First-principles data

crystal	space group	system	theory	result	measured
Nb	-	-	DFT (PBEsol)	density of states within about 0.2 eV of the Fermi level 1.520 states/eV per atom; mean Fermi velocity 5.638 10⁵ m/s	-
TiTaCu2	#187	-	DFT (PBE)	density of states within about 0.2 eV of the Fermi level 1.040 states/eV per atom	-
Pd	-	-1% (001) biaxial strain	DFT (PBEsol)	density of states within about 0.2 eV of the Fermi level 2.101 states/eV per atom; mean Fermi velocity 2.984 10⁵ m/s; Drude plasma energy (mean over directions) 7.538 eV; Drude plasma energy (in the basal plane) 7.540 eV; Drude plasma energy (along c) 7.534 eV; resistivity times mean free path, ρλ (mean over directions) 3.982 10⁻¹⁶ Ω m²	unstrained Pd (Fm-3m): plasma energy = 6.5 eV (crystalline, Drude range up to 0.16 eV, damping 0.16 eV, optical), plasma energy = 6.5 eV (crystalline, Drude fit), plasma energy = 5.5 eV
TiLi2Al	Fm-3m	-	r2SCAN meta-GGA	density of states within about 0.2 eV of the Fermi level 0.550 states/eV per atom; mean Fermi velocity 3.544 10⁵ m/s; shear modulus (Hill average) 50.02 GPa; Young's modulus (Hill average) 118.3 GPa; elastic constant C11 95.68 GPa; elastic constant C12 45.15 GPa	-
rock salt ScS	-	-	PBE+SOC	density of states within about 0.2 eV of the Fermi level 0.534 states/eV per atom; mean Fermi velocity 7.199 10⁵ m/s	-
AuCu3-type YIn3	#221	-3% (001) biaxial strain	WC	density of states within about 0.2 eV of the Fermi level 0.468 states/eV per atom	-
HfWMoC2	R3m	-	DFT-LDA	density of states within about 0.2 eV of the Fermi level 0.669 states/eV per atom	-
Zr2TaNbN4	P-6m2	-	DFT (PBEsol)	density of states within about 0.2 eV of the Fermi level 0.383 states/eV per atom; shear modulus (Hill average) 171.9 GPa; Young's modulus (Hill average) 434.0 GPa; elastic constant C11 550.6 GPa; elastic constant C12 189.4 GPa; elastic constant C13 164.9 GPa	-
ordered Ti0.25Zr0.75N	#123	in the HfZr3N4 lattice	DFT (PBEsol)	density of states within about 0.2 eV of the Fermi level 0.378 states/eV per atom	-
NiAs-type SnCu	#194	-1% strain applied along the [0001] axis	DFT (PBE)	density of states within about 0.2 eV of the Fermi level 0.327 states/eV per atom; mean Fermi velocity 11.64 10⁵ m/s	-
MgCu2-type ZrZn2	-	-	DFT (PBEsol)	density of states within about 0.2 eV of the Fermi level 1.234 states/eV per atom; Drude plasma energy (mean over directions) 3.998 eV; resistivity times mean free path, ρλ (mean over directions) 9.781 10⁻¹⁶ Ω m²	-
full-Heusler ScPd2Sn	-	-	DFT (PBEsol)	density of states within about 0.2 eV of the Fermi level 0.483 states/eV per atom; mean Fermi velocity 4.929 10⁵ m/s; shear modulus (Hill average) 35.63 GPa; Young's modulus (Hill average) 98.67 GPa; elastic constant C11 159.7 GPa; elastic constant C12 133.8 GPa	-